Simulation summary

formula, symmetry, system, functional, remark, result
gas-phase reaction GeMe3(OMe) → GeMe3 + OMe, -, -, CCSD(T)//PBE0-D3(BJ), not checked against measurements, bond dissociation enthalpy (BDE) at 298 K 399.1 kJ/mol
gaseous Si(allyl)F3, -, name: (allyl)trifluorosilane, CCSD(T)//ωB97X-D3(BJ), not checked against measurements; the ion is at best metastable, EA (adiabatic) -0.83 eV; vertical detachment energy (VDE) of the anion 2.52 eV
"Si-substituted HfO₂ (monoclinic, P21/c) with a Si cation fraction of 6.25%", -, "clamped to the polar phase's (001) plane at -2% biaxial strain, in its own lowest orientation, one quasi-random Hf30Si2O64 cell", DFT-LDA, not checked against measurements, energy relative to the polar orthorhombic Pca2_1 film -45.4 meV per formula unit
amorphous In-Zn oxide (In:Zn = 1:3), -, "In atom (with a share of the trapped electrons; neighbours O at 2.18, 2.21, 2.24 and 2.30 Å; nearest metal Zn at 2.70 Å; 3.6 Å from the defect) at interstitial H (charge -1; as a hydroxyl; nearest metals Zn at 2.3 Å, Zn at 2.4 Å, Zn at 2.5 Å, Zn at 2.7 Å and Zn at 2.9 Å)", r2SCAN meta-GGA, "such values missed their lab check, which had only other elements; a learned potential made the glass; it may ionize in a larger cell; metals trap two of the electrons, and in HSE06 such forms are almost never as stable as charge +1; includes a lasting rearrangement of the glass", ¹¹⁵In quadrupolar coupling constant C_Q -115 MHz; quadrupole asymmetry parameter η 0.85
regular Si-O bond near the interface of SiO2 on Si0.5Ge0.5(001) strained to Si, -, "0.6 Å into the Si0.5Ge0.5 from interface 1, total charge 0, reaction: Si-O + H2 → Si-H + H-O", HSE06 hybrid DFT, one path at one site in one model; not checked against measurements, energy of the transition state relative to the final state 0.75 eV
amorphous InGaZnO_x (In/Ga/Zn molar ratio 1/3/2), -, "O atom (bonded to 2 Ga and 1 Zn; 3.01 Å from the defect) at an O vacancy (charge 0; the missing O was bonded to 1 Ga and 3 Zn; nearest metals Zn at 1.4 Å, Ga at 1.6 Å, Zn at 2.0 Å, Zn at 2.0 Å and Ga at 3.1 Å)", HSE06 on r²SCAN geometries, such values missed their lab check; a learned potential made the glass, ¹⁷O quadrupole coupling constant (C_Q) 5.59 MHz
quartz (SiO₂), "P3₂21, #154", "B–H complex (B_Si–Hᵢ), charge 0", r2SCAN meta-GGA, -, Bader charge of one O atom 1.3 Å from the defect center -1.48 e; Bader charge of one O atom 1.5 Å from the defect center -1.61 e; Bader charge of one O atom 2.0 Å from the defect center -1.61 e; Bader charge of one O atom 2.2 Å from the defect center -1.60 e; Bader charge of one Si atom 2.7 Å from the defect center 3.23 e; Bader charge of one Si atom 2.8 Å from the defect center 3.23 e
"Be/Sn co-doped zinc-blende GaN (16.7% Be and 16.7% Sn, as fractions of cation sites)", -, "stress-free, one quasi-random Ga32Be8Sn8N48 cell", r2SCAN meta-GGA, not checked against measurements, lattice parameter a 4.491 Å
reaction in water in which HF and H₃O⁺ jointly split the Sn–N bond of a Sn(OH)₃-NHSn(OH)₃ cluster mimicking an oxidized tin nitride surface, -, "3 further explicit waters, etchant at 1 mol/L, its parts already together, a path on which the metal first binds the new group", ωB97M-V/SMD//B3LYP-D4, "this method missed its lab check; includes the metal's uptake of water; the metal may hold too few waters; forms with a further bridge, which can be much lower, were left out", "ΔG of the reactant complex vs. separated reactants (25 °C) -111.9 kJ/mol; relative Gibbs energy of TS1 (Sn-F formation, 25 °C, separated reactants taken as zero) -97.6 kJ/mol; ΔG(INT) relative to isolated reactants (bond unbroken, new metal-bound group other than H₂O, T = 25 °C) -167.8 kJ/mol; ΔG_TS2 relative to the free reactants (Sn-N breaking, T = 25 °C) -86.4 kJ/mol; relative free energy of the product complex (PC) at 25 °C, with the sum of the isolated reactants set to zero -165.7 kJ/mol"
V lattice-matched in-plane to an Al(100) substrate, -, -, DFT (PBEsol), the same calculation in r2SCAN+rVV10 missed its lab check on wetting, "film growth energy per atom for ML 1 with unstrained bulk metal as the reference (negative sign = wetting) 0.99 eV; Δγ = (EML/sub − E_sub − N E_bulk)/A 1.96 J/m2; energy cost per atom of placing the first monolayer in the second layer, with the substrate's top layer above it -1.10 eV"
amorphous InGaZnO_x (In/Ga/Zn molar ratio 5/1/6), -, "In atom (bonded to 5 O; 2.76 Å from the defect) at an O vacancy (charge +2; the missing O was bonded to 1 In, 1 Ga and 1 Zn; nearest metals Zn at 2.4 Å, Ga at 2.7 Å, In at 2.8 Å, Zn at 3.2 Å and Zn at 3.3 Å)", LAK on r²SCAN geometries, "such values missed their lab check, which had only other elements; a learned potential made the glass", ¹¹⁵In quadrupolar coupling constant C_Q 301 MHz
O vacancy near the interface of SiO₂ on the ±c polar faces of 4H-SiC, -, "1.7 Å into the amorphous SiO2 from interface 2, the C face, (000-1), of 4H-SiC against SiO2, at a site bonded to 2 Si", r2SCAN meta-GGA, one site in one model; shallow levels aren't counted, thermodynamically stable charge state with EF at the 4H-SiC valence band maximum 2 e; q at EF = E_CBM (4H-SiC) -1 e
gaseous SeH(iPr), -, name: hydrido(isopropyl)selenium, PBE0-D3(BJ)//ωB97X-D3(BJ), not checked against measurements, adiabatic ionisation potential (AIP) 8.53 eV
solid Si2H6O (SMILES [SiH3]O[SiH3]), -, "molecular crystal, space group P212121, 4 formula units per primitive cell", r²SCAN-D4//rev-vdW-DF2, the same calculation in rev-vdW-DF2 missed its lab check on differences between like compounds; melting and decomposition are ignored, log₁₀(P_sat/Pa) at -150 °C -1.7; log₁₀(P_sat/Pa) at -100 °C 3.0; log₁₀(P_sat/Pa) at -50 °C 5.6; log₁₀(P_sat/Pa) at 25 °C 7.7; temperature giving 1 Torr saturation vapor pressure over the solid 161 K
Fe_Pt defect in a free-standing 1T-PtSe₂ monolayer, -, -, HSE06 hybrid DFT, "a hybrid suits the metal reservoir poorly; a lower bound, as the guest's own compounds aren't counted; not checked against measurements", "formation energy of the neutral defect under Pt-rich conditions, with μ_Fe referenced to bcc Fe 0.98 eV; formation energy of the neutral defect under Se-rich conditions, with μ_Fe referenced to bcc Fe -0.57 eV"
cyclo-CH₂CH₂CH₂CH₂CH₂ adsorbed on the Al/Ni-terminated NiAl(110) surface, -, -, optB88-vdW//rev-vdW-DF2, the same calculation in rev-vdW-DF2 missed its lab check on binding energies, Gibbs free energy change on adsorption (harmonic) at 200 °C and 10 Pa 0.64 eV; Gibbs free energy change on adsorption (harmonic) at 300 °C and 10 Pa 0.86 eV; Gibbs free energy change on adsorption (harmonic) at 400 °C and 10 Pa 1.09 eV
V_Si near the SiO₂/Si₀.₇₅Ge₀.₂₅(001) interface (Si₀.₇₅Ge₀.₂₅ pseudomorphic to Si), -, "2.0 Å into the Si0.75Ge0.25 from interface 2, at a site bonded to 4 Si", HSE06 hybrid DFT, one site in one model; one charge is only metastable; the defect moves or rebonds away from this site; includes a wider rearrangement of the stack; not converged with the cell's size; this method missed its lab check, "+2/0 CTL relative to the Si₀.₇₅Ge₀.₂₅ VBM -0.70 eV; (+2/0) charge transition level below the CBM of Si₀.₇₅Ge₀.₂₅ 1.61 eV; +2/0 CTL referenced to the VBM of amorphous SiO₂ 3.69 eV; trap depth below the conduction band of amorphous SiO₂, +2/0 transition 3.78 eV; 0/-1 CTL relative to the Si₀.₇₅Ge₀.₂₅ VBM 1.29 eV; (0/-1) charge transition level below the CBM of Si₀.₇₅Ge₀.₂₅ -0.37 eV"
Pt, "Fm3̄m, #225", "freestanding [100]-oriented nanowire, 1.48 nm in diameter,, 45 atoms per repeat, 300 K, current along the wire", PBEsol + non-self-consistent spin-orbit coupling, not checked against measurements; the k-mesh may miscount a channel, ballistic conductance for a Fermi level shift of -0.2 eV 15.3 G₀; ballistic conductance for a Fermi level shift of -0.1 eV 15.0 G₀; ballistic conductance for a Fermi level shift of +0.1 eV 15.7 G₀; ballistic conductance for a Fermi level shift of +0.2 eV 16.2 G₀
clean W(110) surface, -, "tetrakis(dimethylamido)hafnium adsorbed on a full inhibitor layer of butanoic acid (bound by nPrCOOH → C4H7O* + O* + ½ H2; 4.0 per nm²), less one molecule per cell,, 1.48 nm² cell", rev-vdW-DF2//r²SCAN+rVV10, not checked against measurements, E_ads of the molecule (negative = bound) -1.09 eV
amorphous InGaZnO4 (cooled at 270 K/ps), -, "O atom (bonded to 1 Ga and 2 Zn; 2.70 Å from the defect) at an O vacancy (charge +2; the missing O was bonded to 1 In, 1 Ga and 1 Zn; nearest metals Zn at 2.0 Å, In at 2.3 Å, Ga at 2.5 Å, Zn at 3.1 Å and In at 3.3 Å)", LAK on r²SCAN geometries, such values missed their lab check; a learned potential made the glass, ¹⁷O quadrupole coupling constant (C_Q) 5.34 MHz
CH₃(ads) → CH₂(ads) + H(ads) on the Ir(111) surface, -, -, rev-vdW-DF2, not checked against measurements, reaction energy with each species adsorbed separately -0.09 eV
HfO2, Pca21, Pb on Hf's site, r²SCAN with HSE06 band edges, "spin-orbit coupling matters here, and is left out; the host's gap may be too narrow; the carriers probably lie mostly on the host's atoms", (0/2-) thermodynamic transition level above the valence band edge 3.00 eV; (0/2-) thermodynamic transition level below the conduction band edge 3.09 eV
one Co atom on free-standing monolayer 1H-WSe2 with one Se vacancy in the upper face, -, "where it lands from above, in a periodic sheet of 80 atoms", r²SCAN+rVV10, -, E_HOMO − E_vac (atom side) -4.93 eV; lowest unoccupied eigenvalue aligned to the electrostatic vacuum potential on the atom's side -4.01 eV
Ru(C6H6)(chd) adsorbed on Ru(0001) precovered with 7.5 NH per nm², -, "1.59 nm² cell, chd: 1,3-cyclohexadiene", RPBE//rev-vdW-DF2, the same calculation in rev-vdW-DF2 missed its lab check on clean surfaces; it binds differently on the clean surface, adsorption energy penalty vs. the clean surface (positive = weaker binding) 0.12 eV